DFT results

r2SCAN+rVV10 gives SnSrF$_{4}$ (space group P4/nmm, tetragonal) a theoretical density of 4.45 g cm⁻³ and a cohesive energy per atom of 4.82 eV atom⁻¹.

DFT-r2SCAN gives Cu$_{6}$PdLi (space group P4/mmm, tetragonal) a theoretical density of 8.63 g cm⁻³, a cohesive energy per atom of 3.73 eV atom⁻¹ and a Fermi-level density of states of 0.231 per eV per atom.

r2SCAN+rVV10 predicts that NaBaLaI6 (space group P3) has a theoretical density of 5.15 g cm⁻³.

r2SCAN+rVV10 gives MnZn2As2 (space group P-3m1) a theoretical density of 6.08 g cm⁻³, an E$_{hull}$ (compound itself excluded from the hull) of 38 meV/atom and a cohesive energy per atom of 2.83 eV atom⁻¹.

DFT-r2SCAN predicts that Li4PdH4 (space group Cmcm) has a theoretical density of 2.76 g cm⁻³, an E$_{hull}$ (compound itself excluded from the hull) of 88 meV/atom and a cohesive energy per atom of 2.57 eV atom⁻¹.

DFT-r2SCAN gives CsTh3S4 (space group R-3m) a theoretical density of 7.41 g cm⁻³, an E$_{hull}$ (compound itself excluded from the hull) of -7 meV/atom, a cohesive energy per atom of 5.80 eV atom⁻¹ and a Fermi-level density of states of 0.49 per eV per atom.

DFT-r2SCAN gives K$_{4}$P$_{2}$S$_{6}$ (space group C2/m, monoclinic) a theoretical density of 1.93 g cm⁻³, an E$_{hull}$ (compound itself excluded from the hull) of 29 meV/atom and a cohesive energy per atom of 3.42 eV atom⁻¹.

DFT-r2SCAN gives TaNa$_{5}$Si$_{2}$O$_{9}$ (space group P4mm, tetragonal) a theoretical density of 3.70 g cm⁻³ and a cohesive energy per atom of 5.34 eV atom⁻¹.

DFT-r2SCAN gives ordered Ba$_{0.5}$Ca$_{0.5}$NbO$_{3}$ (space group Imm2, orthorhombic) a theoretical density of 5.78 g cm⁻³, an E$_{hull}$ (compound itself excluded from the hull) of 84 meV/atom, a cohesive energy per atom of 6.44 eV atom⁻¹ and a Fermi-level density of states of 0.27 per eV per atom.

DFT-r2SCAN predicts that Cs2W3O9(TeO3) (space group P63) has a theoretical density of 6.45 g cm⁻³, an E$_{hull}$ (compound itself excluded from the hull) of -10 meV/atom and a cohesive energy per atom of 5.61 eV atom⁻¹.

DFT-PBEsol predicts that Cs2NaSbSe4 (space group I-42m) has a theoretical density of 4.42 g cm⁻³.

DFT-r2SCAN gives HgTl$_{2}$I$_{4}$ (space group I-42m, tetragonal) a theoretical density of 6.48 g cm⁻³, an E$_{hull}$ (compound itself excluded from the hull) of 8 meV/atom and a cohesive energy per atom of 1.97 eV atom⁻¹.

DFT-r2SCAN predicts that Co$_{4}$YB (space group P6/mmm, hexagonal) has a theoretical density of 7.54 g cm⁻³ and a cohesive energy per atom of 5.07 eV atom⁻¹.

DFT-r2SCAN predicts that BiO(HCO$_{2}$) (space group P2$_{1}$/m, monoclinic) has a theoretical density of 6.17 g cm⁻³, an E$_{hull}$ (compound itself excluded from the hull) of 140 meV/atom and a cohesive energy per atom of 4.54 eV atom⁻¹.

Measurements on Al3Ho (Pm-3m) find a density of 5.324 g/cm³ (cubic, X-ray density). DFT-r2SCAN predicts that Al$_{3}$Ho (space group Pm-3m, cubic) has a theoretical density of 5.44 g cm⁻³, an E$_{hull}$ (compound itself excluded from the hull) of 13 meV/atom and a Fermi-level density of states of 0.29 per eV per atom.

DFT-r2SCAN gives K2PtCl6-type potassium hexahydridosilicate a theoretical density of 1.60 g cm⁻³, an E$_{hull}$ (compound itself excluded from the hull) of -84 meV/atom and a cohesive energy per atom of 2.52 eV atom⁻¹.

r2SCAN+rVV10 predicts that Au$_{2}$BaS$_{2}$ (space group I4$_{1}$/amd, tetragonal) has a theoretical density of 7.52 g cm⁻³, an E$_{hull}$ (compound itself excluded from the hull) of -38 meV/atom and a cohesive energy per atom of 4.27 eV atom⁻¹.

r2SCAN+D4 predicts that AlHTe$_{2}$ (space group Pm, monoclinic) has a theoretical density of 4.22 g cm⁻³ and an E$_{hull}$ (compound itself excluded from the hull) of 84 meV/atom.

r2SCAN+rVV10 predicts that AuRb$_{2}$F (space group I4/mcm, tetragonal) has a theoretical density of 5.48 g cm⁻³, an E$_{hull}$ (compound itself excluded from the hull) of 93 meV/atom and a cohesive energy per atom of 3.09 eV atom⁻¹.

r2SCAN+rVV10 predicts that Ti$_{4}$CNF$_{4}$ (space group P2/m, monoclinic) has a theoretical density of 4.45 g cm⁻³, an E$_{hull}$ (compound itself excluded from the hull) of 13 meV/atom, a cohesive energy per atom of 6.19 eV atom⁻¹ and a Fermi-level density of states of 0.22 per eV per atom.

DFT-r2SCAN gives AlIrCa$_{2}$ (space group R3m, rhombohedral) a theoretical density of 4.31 g cm⁻³, an E$_{hull}$ (compound itself excluded from the hull) of 38 meV/atom, a cohesive energy per atom of 4.25 eV atom⁻¹ and a Fermi-level density of states of 0.61 per eV per atom.

Experiment gives RbIBr2 (phase not stated) a density of 3.84 g/cm³. r2SCAN+rVV10 gives RbIBr$_{2}$ (rubidium dibromoiodate) (space group I4/mcm, tetragonal) a theoretical density of 3.93 g cm⁻³, an E$_{hull}$ (compound itself excluded from the hull) of 79 meV/atom and a cohesive energy per atom of 2.32 eV atom⁻¹.

DFT-r2SCAN predicts that Cs$_{4}$GeBr$_{3}$Cl$_{3}$ (space group R3c, rhombohedral) has a theoretical density of 3.49 g cm⁻³, an E$_{hull}$ (compound itself excluded from the hull) of 11 meV/atom and a cohesive energy per atom of 3.11 eV atom⁻¹.

r2SCAN+rVV10 predicts that CuLuBaS$_{3}$ (space group Cmcm, orthorhombic) has a theoretical density of 5.93 g cm⁻³, an E$_{hull}$ (compound itself excluded from the hull) of -62 meV/atom and a cohesive energy per atom of 5.34 eV atom⁻¹.